Calculated properties

At the GGA-PBEsol level, the point defect Al_Ge in tetragonal ordered Ge₀.₁Si₀.₉ (I4̄) (1 out of 4) (remark: doubtful: the k-points may have missed a band edge, or a crossing of bands) shows a calculated widest gap near the Fermi level of 0.483 eV and a calculated gap between filled and empty levels of 0.000 eV.
At the GGA-PBEsol level, tetragonal potassium iridium oxide K₄IrO₄ (I4/m) shows a calculated widest gap near the Fermi level of 0.416 eV and a calculated gap between filled and empty levels of 0.286 eV.
According to HSE03, trigonal ordered WSe₁.₅Te₀.₅ (P3m1) has a calculated widest gap near the Fermi level of 1.167 eV and a calculated gap between filled and empty levels of 1.167 eV.
According to r²SCAN0, cubic potassium tin telluride K₄SnTe₄ (P4̄3m) has a calculated widest gap near the Fermi level of 2.423 eV and a calculated gap between filled and empty levels of 2.423 eV.